Calculated properties

YCo₃ in R-3m, rhombohedral / r2SCAN / spectral reflectance R(λ) at 450 nm: 59 % / spectral reflectance R(λ) at 550 nm: 58 % / spectral reflectance R(λ) at 633 nm: 59 % / spectral reflectance R(λ) at 650 nm: 59 %
Sc₂WRu₅Si₂ in P4/mbm, tetragonal / r2SCAN / spectral reflectance R(λ) at 450 nm: 55 % / spectral reflectance R(λ) at 550 nm: 54 % / spectral reflectance R(λ) at 633 nm: 55 % / spectral reflectance R(λ) at 650 nm: 55 %